Simulation summary

orthorhombic Hf$_3$CO$_2$ (Immm), biaxial ε$_∥$ = -1%, (001) plane; PBEsol (remark: without LO-TO splitting); top optical phonon: 710 cm⁻¹
trigonal Hf$_3$PtS$_3$Se$_5$ (P3m1), biaxial ε$_∥$ = +2%, (0001) plane; rVV10 (remark: without LO-TO splitting); top optical phonon: 291 cm⁻¹
orthorhombic GeSiC (Imm2), under uniaxial strain of -1.5% in the [100] direction; r2SCAN (remark: without LO-TO splitting); top optical phonon: 696 cm⁻¹
monoclinic Ni$_2$VPO$_7$ (Cm); HSE06 (remark: without LO-TO splitting); top optical phonon: 1095 cm⁻¹
hexagonal Ti$_3$W$_3$Ge$_2$Si (P-62m); HSE06 (remark: without LO-TO splitting); top optical phonon: 478 cm⁻¹
cubic Ir$_7$Rh (Fm-3m); PBEsol (remark: without LO-TO splitting); top optical phonon: 222 cm⁻¹
fluorite-type PtAl$_2$, -3.6% axial strain along [001] at fixed cross-section; PBEsol (remark: without LO-TO splitting); top optical phonon: 341 cm⁻¹
orthorhombic La$_4$Pt$_4$SbP$_3$ (Imm2), constrained to the La$_4$Pt$_4$SbAs$_3$ lattice; r2SCAN (remark: without LO-TO splitting); top optical phonon: 313 cm⁻¹
tetragonal CuGa$_4$AlTe$_8$ (P-42m); PBEsol (remark: without LO-TO splitting); top optical phonon: 312 cm⁻¹
tetragonal FeRh$_2$In (P4/mmm), under uniaxial strain of -1.5% in the [100] direction; PBEsol (remark: without LO-TO splitting); top optical phonon: 227 cm⁻¹
Rb3NaI8 (Cm); PBEsol (remark: without LO-TO splitting); top optical phonon: 156 cm⁻¹
monoclinic In$_3$SbS$_3$ (Cm); r2SCAN (remark: without LO-TO splitting); top optical phonon: 340 cm⁻¹
PdAl2 (Fm-3m); PBEsol (remark: without LO-TO splitting); top optical phonon: 284 cm⁻¹
orthorhombic LiRhF$_4$ (Cmmm), +2.4% axial strain along [010] at fixed cross-section; PET-MAD-S 1.6 (machine-learned potential) (remark: without LO-TO splitting); top optical phonon: 560 cm⁻¹
monoclinic Pb$_2$Sn$_2$Se$_2$STe (Cm); PET-OMat-S (machine-learned potential) (remark: without LO-TO splitting); top optical phonon: 160 cm⁻¹
trigonal SrPtSeO$_6$ (P312); PBEsol (remark: without LO-TO splitting); top optical phonon: 692 cm⁻¹